Relaxed structures from a DFT study of a regular Si-Si bond near the interface of Si4O5N2 on Si(001)

They can include metastable forms and reference structures, such as a clean host or a free molecule. Learned potentials proposed many of the starting structures, and made any amorphous part.

A reaction's end (H8N22O54SSi154), relaxed in HSE06:
239
Lattice="11.5491 0 0 0 11.5491 0 -0.5436 -0.5228 28.8671" pbc="T T T"
O 10.923 7.283 0.147
O 0.401 11.348 0.33
O 3.311 11.317 0.353
Si 10.31 11.415 0.525
Si 9.313 3.83 0.563
O 5.16 6.035 0.612
Si 4.951 11.254 0.649
Si 2.207 3.564 0.657
Si 4.575 7.54 0.683
Si 5.192 3.294 0.825
Si 9.488 7.439 0.997
Si 2.277 7.581 1.045
Si 1.853 11.349 1.142
Si 9.573 1.787 1.827
O 5.555 8.073 1.869
Si 5.476 5.238 2.048
Si 1.806 5.517 2.043
Si 9.565 9.569 1.97
Si 5.489 1.469 2.14
Si 1.85 1.832 2.239
Si 9.395 5.507 2.223
Si 5.539 9.664 2.309
Si 1.823 9.42 2.399
Si 7.59 1.718 3.267
Si 11.364 1.859 3.42
Si 7.404 5.597 3.418
Si 11.411 5.55 3.436
Si 7.628 9.645 3.397
Si 3.658 5.558 3.52
Si 11.343 9.449 3.528
Si 3.705 1.725 3.64
Si 3.694 9.565 3.756
Si 7.504 3.644 4.738
Si 7.507 7.602 4.707
Si 7.59 -0.07 4.82
Si 11.36 7.49 4.819
Si 11.368 11.446 4.787
Si 3.706 3.684 4.925
Si 11.384 3.698 4.869
Si 3.703 7.51 4.884
Si 3.646 11.449 5.061
Si 9.411 7.524 6.14
Si 9.482 -0.109 6.195
Si 1.752 3.678 6.242
Si 5.652 3.667 6.22
Si 9.418 3.694 6.167
Si 1.739 7.527 6.192
Si 5.649 7.549 6.187
Si 5.665 11.421 6.222
Si 1.67 11.432 6.257
Si 9.422 5.622 7.543
Si 1.711 9.47 7.535
Si 9.448 9.473 7.508
Si 1.726 1.776 7.615
Si 5.632 1.76 7.595
Si 9.458 1.787 7.573
Si 1.748 5.623 7.582
Si 5.654 5.621 7.553
Si 5.622 9.476 7.55
Si 3.683 1.746 8.918
Si 7.541 1.752 8.944
Si 3.702 5.628 8.914
Si 7.537 5.624 8.949
Si 11.356 5.625 8.926
Si 3.652 9.49 8.866
Si 7.542 9.484 8.906
Si 11.359 9.48 8.901
Si 11.367 1.774 8.959
Si 3.661 7.592 10.248
Si -0.173 -0.168 10.309
Si 3.661 -0.175 10.28
Si 7.527 -0.167 10.317
Si -0.173 3.691 10.293
Si 3.688 3.671 10.255
Si 7.524 3.675 10.272
Si -0.173 7.582 10.267
Si 7.534 7.578 10.275
Si 9.438 3.638 11.612
Si 1.775 3.654 11.628
Si 5.6 3.675 11.622
Si 1.747 7.555 11.646
Si 9.464 7.603 11.622
Si 5.584 7.656 11.6
Si 1.764 -0.178 11.682
Si 5.566 -0.17 11.656
Si 9.457 -0.162 11.679
Si 9.481 5.61 12.832
Si 5.536 5.688 12.831
Si 5.564 1.749 13.008
Si 1.748 1.751 13.05
Si 9.442 1.755 13.048
Si 1.755 5.583 12.951
Si 1.801 9.454 13.073
Si 5.615 9.514 13.104
Si 9.448 9.487 13.07
Si 7.512 5.768 14.025
Si -0.214 5.433 14.237
Si 3.696 5.665 14.291
Si -0.184 1.708 14.427
Si 7.479 1.713 14.373
Si 3.674 1.801 14.427
Si -0.155 9.413 14.394
Si 3.712 9.447 14.517
Si 7.554 9.617 14.508
Si 7.322 3.853 15.268
Si -0.126 7.353 15.522
Si 7.528 7.535 15.574
Si 3.604 3.801 15.725
Si -0.187 -0.234 15.792
Si 3.73 -0.114 15.805
Si -0.276 3.611 15.82
Si 3.739 7.457 15.856
Si 7.613 -0.025 16.05
Si 9.05 3.85 16.74
Si 5.613 4.438 16.776
Si 9.48 7.062 16.76
Si 5.784 6.788 16.939
Si 1.691 6.86 16.91
Si 1.743 0.17 17.01
H 1.73 1.669 17.011
Si 1.695 4.356 17.043
Si 5.568 -0.057 17.308
N 9.269 5.415 17.411
Si 9.678 -0.044 17.459
O 8.272 2.747 17.755
O 1.4 7.821 18.216
O 5.352 10.096 18.204
O 6.009 3.935 18.322
N 5.632 1.327 18.419
N 9.755 7.622 18.394
O 9.502 10.216 18.425
O 10.213 1.105 18.53
O 1.965 3.684 18.522
O 6.286 6.966 18.499
Si 6.875 2.587 18.59
Si 9.68 6.003 18.942
Si 1.836 -0.078 19.345
Si 9.4 8.933 19.398
O 11.106 5.438 19.452
N 3.549 -0.133 19.602
O 3.425 8.641 19.579
Si 4.427 9.921 19.553
Si 1.817 8.347 19.679
Si 4.519 1.294 19.78
N 1.023 1.456 19.924
Si 7.15 7.094 19.868
Si 10.849 1.291 20.03
Si 1.89 3.006 19.999
N 7.81 8.692 19.987
N 1.191 9.963 20.038
O 7.377 2.327 20.094
N 8.476 5.945 20.132
N 3.447 2.481 20.536
O 1.356 7.073 20.66
O 10.385 9.003 20.736
O 7.551 -0.282 20.803
H 4.569 4.998 20.799
Si 0.431 5.683 20.8
O 5.425 9.7 20.805
O 10.608 -0.042 20.898
O 10.13 2.458 20.9
O 1.279 4.259 20.93
H 6.158 6.913 20.926
Si 7.029 9.76 21.056
Si 7.025 1.201 21.225
Si -0.091 10.166 21.17
N 5.346 1.15 21.325
Si 9.015 5.659 21.735
N 10.751 5.89 22.023
H 2.883 0.518 22.08
Si 3.867 1.605 22.067
S 4.406 4.801 22.111
O 8.652 4.162 22.213
Si 9.242 2.665 22.264
O 7.963 1.676 22.449
H 5.041 5.931 22.449
O 8.086 6.692 22.576
O 7.358 9.285 22.584
O 0.553 10.346 22.658
Si 7.259 7.852 23.329
O 5.656 7.518 23.395
O 3.959 2 23.645
O 10.148 2.425 23.569
H 1.542 5.174 23.644
Si 10.962 6.186 23.713
O 10.761 7.776 24.042
Si 1.011 10.872 24.152
H 7.068 4.407 24.321
N 0.856 5.491 24.319
O 2.509 -0.076 24.377
O 3.238 8.1 24.367
O 9.663 5.554 24.466
O 0.043 0.529 24.6
Si 4.722 7.548 24.722
Si 3.585 1.023 24.919
Si 10.491 1.652 24.938
N 7.84 7.768 24.935
N 0.883 9.468 25.123
N 7.121 4.964 25.161
Si 8.391 6.099 25.314
Si 10.903 8.751 25.335
O 4.906 0.244 25.441
O 4.634 6.043 25.359
O 9.792 9.909 25.472
O 9.221 0.913 25.62
Si 2.2 8.498 25.573
N 5.384 8.633 25.865
O 11.025 2.754 25.978
Si 1.354 5.554 25.969
O 3.054 1.956 26.131
Si 7.067 8.841 26.064
N 7.278 10.559 26.055
Si 5.751 5.153 26.166
O 1.851 7.069 26.256
Si 8.908 11.018 26.272
O 2.487 4.475 26.388
Si 5.927 -0.081 26.672
O 10.904 7.884 26.693
O 2.959 9.385 26.677
N 5.107 3.687 26.796
N 8.873 6.158 26.939
Si 3.412 3.295 27.007
N 0.001 5.24 26.986
Si 4.449 9.114 27.209
O 6.474 1.306 27.305
Si -0.391 3.6 27.338
O 6.305 6.038 27.419
Si 10.464 6.498 27.413
O 7.47 8.379 27.571
Si 6.077 2.76 27.932
Si 7.64 6.792 27.95
N 5.101 10.547 27.91
O 9.232 11.017 27.863
O 0.721 2.843 28.217
O 9.883 3.577 28.298
O 4.37 7.908 28.261
O 7.431 3.432 28.5
H 1.216 7.289 28.555
N 3.194 2.999 28.724

A reaction's end (H8N22O54SSi154), relaxed in HSE06:
239
Lattice="11.5491 0 0 0 11.5491 0 -0.5436 -0.5228 28.8671" pbc="T T T"
O 10.918 7.285 0.156
O 0.4 11.342 0.319
O 3.31 11.311 0.339
Si 10.308 11.411 0.513
Si 2.205 3.558 0.648
Si 9.304 3.831 0.579
O 5.166 6.026 0.606
Si 4.951 11.245 0.63
Si 4.584 7.532 0.672
Si 5.196 3.29 0.821
Si 9.478 7.439 0.996
Si 2.285 7.575 1.034
Si 1.853 11.342 1.129
Si 9.575 1.78 1.823
O 5.566 8.069 1.853
Si 5.479 5.232 2.044
Si 1.806 5.512 2.031
Si 9.565 9.567 1.966
Si 5.493 1.458 2.127
Si 1.853 1.823 2.229
Si 9.383 5.509 2.229
Si 5.544 9.659 2.295
Si 1.828 9.414 2.388
Si 7.593 1.709 3.261
Si 11.37 1.849 3.413
Si 11.413 5.545 3.424
Si 7.399 5.593 3.422
Si 7.63 9.64 3.392
Si 3.658 5.548 3.51
Si 11.349 9.441 3.519
Si 3.711 1.714 3.628
Si 3.701 9.556 3.745
Si 7.511 3.635 4.732
Si 7.511 7.596 4.703
Si 7.597 -0.077 4.817
Si 11.37 7.48 4.808
Si 11.379 11.436 4.781
Si 3.717 3.672 4.915
Si 11.395 3.692 4.856
Si 3.711 7.498 4.872
Si 3.659 11.439 5.053
Si 9.422 7.511 6.129
Si 1.763 3.669 6.232
Si 5.662 3.654 6.215
Si 9.432 3.688 6.154
Si 1.749 7.514 6.181
Si 5.654 7.534 6.178
Si 1.683 11.42 6.25
Si 5.677 11.411 6.222
Si 9.493 11.429 6.189
Si 5.668 5.607 7.55
Si 9.438 5.611 7.535
Si 1.727 9.455 7.524
Si 5.633 9.456 7.539
Si 9.464 9.456 7.495
Si 1.745 1.767 7.605
Si 5.652 1.751 7.595
Si 9.477 1.784 7.559
Si 1.764 5.611 7.574
Si 3.7 1.735 8.912
Si -0.164 1.765 8.946
Si 7.571 1.751 8.938
Si 3.717 5.612 8.911
Si 7.555 5.608 8.944
Si 11.373 5.613 8.919
Si 3.667 9.472 8.857
Si 7.557 9.451 8.888
Si 11.376 9.462 8.889
Si 3.682 7.577 10.245
Si -0.152 -0.181 10.285
Si -0.151 3.677 10.285
Si 3.709 3.657 10.255
Si 7.552 3.671 10.284
Si -0.152 7.568 10.264
Si 7.558 7.553 10.279
Si 3.684 11.357 10.263
Si 7.561 11.356 10.272
Si 5.615 -0.166 11.605
Si 1.793 3.636 11.627
Si 9.474 3.623 11.623
Si 5.619 3.675 11.628
Si 1.769 7.538 11.645
Si 5.605 7.64 11.601
Si 9.492 7.572 11.63
Si 9.477 11.331 11.646
Si 1.782 -0.197 11.658
Si 9.539 5.59 12.864
Si 5.545 5.683 12.858
Si 1.758 1.721 13.034
Si 5.59 1.729 12.985
Si 9.426 1.691 12.998
Si 1.778 5.565 12.955
Si 1.828 9.447 13.06
Si 5.692 9.54 13.051
Si 9.504 9.452 13.081
Si 7.548 5.752 14.014
Si -0.152 5.389 14.294
Si 3.69 5.679 14.329
Si -0.214 1.567 14.351
Si 7.492 1.699 14.367
Si 3.7 1.785 14.394
Si -0.096 9.323 14.431
Si 3.789 9.521 14.423
Si 7.602 9.62 14.501
Si 7.311 3.841 15.259
Si 7.626 7.529 15.543
Si 0.027 7.281 15.642
Si 11.177 3.43 15.719
Si 3.628 3.756 15.709
Si 3.742 -0.104 15.806
Si 3.88 7.593 15.765
Si -0.174 11.238 15.808
Si 7.626 -0.022 16.064
Si 9.035 3.839 16.727
Si 5.612 4.454 16.772
Si 9.557 7.057 16.765
H 1.708 1.621 16.912
Si 1.595 3.841 16.934
Si 5.866 6.802 16.88
Si 1.744 0.124 17.038
H 1.261 5.315 17.006
Si 1.973 7.263 17.073
Si 5.565 -0.028 17.325
N 9.304 5.4 17.395
Si 9.688 -0.05 17.475
O 8.289 2.738 17.761
O 1.374 8.352 18.156
O 5.32 10.147 18.249
O 6.045 3.969 18.313
N 5.624 1.372 18.424
S 3.148 5.942 18.431
O 6.342 7.006 18.447
N 9.742 7.62 18.413
O 9.469 10.221 18.447
O 10.25 1.097 18.545
O 1.847 3.406 18.483
Si 6.887 2.61 18.59
Si 9.667 5.991 18.938
H 3.941 6.926 18.882
Si 1.812 0.009 19.417
O 11.099 5.444 19.444
Si 9.379 8.936 19.418
N 3.534 -0.039 19.632
Si 4.408 10.018 19.611
Si 1.752 8.533 19.726
O 3.376 8.771 19.713
Si 4.518 1.377 19.793
Si 7.138 7.084 19.862
Si 1.872 3.018 20.05
N 7.792 8.686 20.022
Si 10.819 1.322 20.07
N 0.994 1.475 20.055
O 7.391 2.336 20.093
N 8.463 5.928 20.123
N 1.152 10.109 20.156
N 3.448 2.555 20.588
O 1.246 7.209 20.598
O 7.549 -0.272 20.828
Si 0.425 5.752 20.771
O 10.362 9.053 20.756
O 5.416 9.765 20.844
O 10.109 2.522 20.9
O 1.321 4.35 20.907
H 6.108 6.857 20.88
O 10.5 0.02 20.963
Si 7.02 9.771 21.084
Si 7.032 1.217 21.23
Si -0.169 10.25 21.235
N 5.354 1.212 21.332
Si 9.009 5.669 21.729
N 10.749 5.903 22.013
H 2.904 0.533 22.099
Si 3.867 1.634 22.079
O 8.633 4.184 22.241
Si 9.233 2.692 22.277
O 7.959 1.698 22.459
O 8.083 6.718 22.543
O 7.321 9.288 22.612
O 0.449 10.412 22.731
Si 7.223 7.834 23.318
O 5.636 7.452 23.366
O 10.155 2.429 23.569
O 3.952 2.055 23.652
H 1.257 4.751 23.721
Si 10.961 6.185 23.706
O 10.81 7.765 24.077
Si 0.988 10.916 24.2
H 7.082 4.391 24.33
N 0.853 5.471 24.302
O 3.23 8.096 24.346
O 2.499 -0.043 24.367
O 9.642 5.564 24.436
O 0.056 0.581 24.694
Si 4.711 7.52 24.692
Si 3.581 1.048 24.916
N 7.827 7.758 24.92
Si 10.464 1.679 24.963
N 0.884 9.497 25.145
N 7.118 4.96 25.162
Si 8.385 6.101 25.308
O 4.902 0.259 25.422
O 4.617 6.033 25.366
Si 10.912 8.764 25.355
O 9.789 9.918 25.455
O 9.192 0.921 25.616
Si 2.199 8.505 25.551
N 5.376 8.619 25.834
O 10.956 2.807 25.993
Si 1.347 5.551 25.956
Si 7.056 8.834 26.043
N 7.268 10.554 26.038
O 3.045 1.963 26.134
Si 5.745 5.151 26.162
O 1.808 7.077 26.21
Si 8.896 11.016 26.261
O 2.48 4.475 26.38
Si 5.919 -0.085 26.656
O 10.892 7.917 26.724
O 2.961 9.369 26.669
N 5.105 3.684 26.794
N 8.879 6.166 26.93
Si 3.41 3.301 27.009
N 0.008 5.26 27.005
Si 4.454 9.096 27.187
O 6.465 1.298 27.297
Si -0.399 3.627 27.36
O 6.308 6.031 27.415
Si 10.466 6.515 27.421
O 7.458 8.379 27.554
Si 6.079 2.754 27.926
Si 7.639 6.795 27.939
N 5.098 10.535 27.889
O 9.226 11.012 27.852
O 0.726 2.841 28.199
O 4.378 7.893 28.244
O 9.904 3.616 28.354
O 7.444 3.414 28.481
H 1.226 7.283 28.542
N 3.196 2.999 28.723
